[DFT (r2SCAN)] monoclinic Li5CmO5 (space group C2/m, #12): formation energy E_f calculated with spin–orbit coupling (SOC) = -2.208 eV atom⁻¹, N(EF) with SOC = 0.28 per eV per atom
[DFT (r2SCAN)] monoclinic Ag3CmF7 (space group Cm, #8): formation energy E_f calculated with spin–orbit coupling (SOC) = -2.259 eV atom⁻¹, N(EF) with SOC = 0.55 per eV per atom
[DFT (r2SCAN)] hexagonal CmPtP (space group P-6m2, #187): formation energy E_f calculated with spin–orbit coupling (SOC) = -1.368 eV atom⁻¹, N(EF) with SOC = 0.29 per eV per atom
[DFT (r2SCAN)] Ba2PdCmO6 (space group Fm-3m): formation energy E_f calculated with spin–orbit coupling (SOC) = -2.384 eV atom⁻¹, N(EF) with SOC = 0.29 per eV per atom